Computed values

| compound | case | method | remark | activation barrier from the separately adsorbed reactants [eV] |
|---|---|---|---|---|
| reaction Mo(C6H6)2* + O* → Mo(cyclo[CCHCHCHCHCH])(C6H6)* + OH* on Mo(110) precovered with 9.1 O per nm² | 1.75 nm² surface supercell | rev-vdW-DF2 | this method missed its lab check on clean surfaces' barriers; the barrier may be far too high, as the path may not begin at the reactant's lowest pose | 1.80 |
| surface step CH₃OH* + O* → CH₃O* + OH* on the (101̄5) face of ruthenium | - | r2SCAN+rVV10//rev-vdW-DF2 | the same calculation in rev-vdW-DF2 missed its lab check; the barrier may be too low, as DFT didn't follow the whole path | 0.48 |